First-principles data

compound, symmetry, system, functional, remark, result
Pr5CoSb2, "Pnma, orthorhombic", (011)-oriented surface, r2SCAN, "on (011), with the saddle 0.78 eV below the gas", dissociative adsorption barrier of gas-phase H2O (r2SCAN) 0.00 eV
GaHf6N3, "P2_1/m, monoclinic", -, LDA, -, volume per atom 15 Å^3/atom